First-principles data

When monoclinic Hf₂CuBeAl₂ [C2/m, #12] is calculated with DFT (r2SCAN), the spin polarization of the current (negative for minority spin) is -23 %, the smallest principal value of the plasma frequency tensor is 4.05 eV, the largest principal plasma frequency is 4.28 eV, the resistivity × mean free path (ρλ) is 12.8 10⁻¹⁶ Ω m², the ρ0λ along the optimal transport axis is 12.4 10⁻¹⁶ Ω m² and the product of bulk resistivity and mean free path along the least favourable axis is 13.5 10⁻¹⁶ Ω m². We ran DFT (r2SCAN) on tetragonal CoCu₃Al₄ [P4/mmm, #123] and found that its spin polarization of the current (negative for minority spin) is 0.00 %, its smallest principal value of the plasma frequency tensor is 3.06 eV, its largest principal plasma frequency is 5.90 eV, its resistivity × mean free path (ρλ) is 17.4 10⁻¹⁶ Ω m², its ρ0λ along the optimal transport axis is 13.7 10⁻¹⁶ Ω m² and its product of bulk resistivity and mean free path along the least favourable axis is 38.1 10⁻¹⁶ Ω m². When orthorhombic ZrFeAl [Imma, #74] is calculated with DFT (r2SCAN), the spin polarization of the current (negative for minority spin) is 8 %, the smallest principal value of the plasma frequency tensor is 2.77 eV, the largest principal plasma frequency is 4.06 eV, the resistivity × mean free path (ρλ) is 15.5 10⁻¹⁶ Ω m², the ρ0λ along the optimal transport axis is 12.5 10⁻¹⁶ Ω m² and the product of bulk resistivity and mean free path along the least favourable axis is 24.6 10⁻¹⁶ Ω m². When rhombohedral Mn₃FeCo₄ [R-3m, #166] is calculated with DFT (r2SCAN), the spin polarization of the current (negative for minority spin) is 70 %, the smallest principal value of the plasma frequency tensor is 3.10 eV, the largest principal plasma frequency is 3.14 eV, the resistivity × mean free path (ρλ) is 15.4 10⁻¹⁶ Ω m², the ρ0λ along the optimal transport axis is 14.9 10⁻¹⁶ Ω m² and the product of bulk resistivity and mean free path along the least favourable axis is 15.6 10⁻¹⁶ Ω m². When D019 WIr₃ is calculated with DFT (r2SCAN), the spin polarization of the current (negative for minority spin) is 0.00 %, the smallest principal value of the plasma frequency tensor is 4.84 eV, the largest principal plasma frequency is 5.26 eV, the resistivity × mean free path (ρλ) is 10.7 10⁻¹⁶ Ω m², the ρ0λ along the optimal transport axis is 9.4 10⁻¹⁶ Ω m² and the product of bulk resistivity and mean free path along the least favourable axis is 11.4 10⁻¹⁶ Ω m². When tetragonal Co₃BeAl₂ [P4/mmm, #123] is calculated with DFT (r2SCAN), the spin polarization of the current (negative for minority spin) is 0.00 %, the smallest principal value of the plasma frequency tensor is 3.78 eV, the largest principal plasma frequency is 4.84 eV, the resistivity × mean free path (ρλ) is 13.8 10⁻¹⁶ Ω m², the ρ0λ along the optimal transport axis is 11.9 10⁻¹⁶ Ω m² and the product of bulk resistivity and mean free path along the least favourable axis is 20.8 10⁻¹⁶ Ω m². We ran DFT (r2SCAN) on half-Heusler HfRuSb and found that its spin polarization of the current (negative for minority spin) is 0.00 %, its smallest principal value of the plasma frequency tensor is 4.18 eV, its largest principal plasma frequency is 4.18 eV, its resistivity × mean free path (ρλ) is 10.5 10⁻¹⁶ Ω m², its ρ0λ along the optimal transport axis is 10.5 10⁻¹⁶ Ω m² and its product of bulk resistivity and mean free path along the least favourable axis is 10.5 10⁻¹⁶ Ω m². We ran DFT (r2SCAN) on orthorhombic HfNi [Pnma, #62] and found that its spin polarization of the current (negative for minority spin) is 0.00 %, its smallest principal value of the plasma frequency tensor is 3.11 eV, its largest principal plasma frequency is 3.60 eV, its resistivity × mean free path (ρλ) is 16.3 10⁻¹⁶ Ω m², its ρ0λ along the optimal transport axis is 13.8 10⁻¹⁶ Ω m² and its product of bulk resistivity and mean free path along the least favourable axis is 19.4 10⁻¹⁶ Ω m². We ran DFT (r2SCAN) on orthorhombic MoIr₂ [Cmcm, #63] and found that its spin polarization of the current (negative for minority spin) is 0.00 %, its smallest principal value of the plasma frequency tensor is 4.50 eV, its largest principal plasma frequency is 7.26 eV, its resistivity × mean free path (ρλ) is 8.1 10⁻¹⁶ Ω m², its ρ0λ along the optimal transport axis is 5.7 10⁻¹⁶ Ω m² and its product of bulk resistivity and mean free path along the least favourable axis is 13.8 10⁻¹⁶ Ω m². When tetragonal ZrCo₂Si₂ [I4/mmm, #139] is calculated with DFT (r2SCAN), the spin polarization of the current (negative for minority spin) is 0.00 %, the smallest principal value of the plasma frequency tensor is 3.76 eV, the largest principal plasma frequency is 5.58 eV, the resistivity × mean free path (ρλ) is 12.9 10⁻¹⁶ Ω m², the ρ0λ along the optimal transport axis is 8.7 10⁻¹⁶ Ω m² and the product of bulk resistivity and mean free path along the least favourable axis is 17.0 10⁻¹⁶ Ω m². We ran DFT (r2SCAN) on MnNi3 [P63/mmc] and found that its spin polarization of the current (negative for minority spin) is 55 %, its smallest principal value of the plasma frequency tensor is 5.33 eV, its largest principal plasma frequency is 5.48 eV, its resistivity × mean free path (ρλ) is 9.3 10⁻¹⁶ Ω m², its ρ0λ along the optimal transport axis is 8.1 10⁻¹⁶ Ω m² and its product of bulk resistivity and mean free path along the least favourable axis is 10.1 10⁻¹⁶ Ω m². When orthorhombic WIr₂ [Pnma, #62] is calculated with DFT (r2SCAN), the spin polarization of the current (negative for minority spin) is 0.00 %, the smallest principal value of the plasma frequency tensor is 2.60 eV, the largest principal plasma frequency is 3.27 eV, the resistivity × mean free path (ρλ) is 30.5 10⁻¹⁶ Ω m², the ρ0λ along the optimal transport axis is 23.4 10⁻¹⁶ Ω m² and the product of bulk resistivity and mean free path along the least favourable axis is 37.4 10⁻¹⁶ Ω m².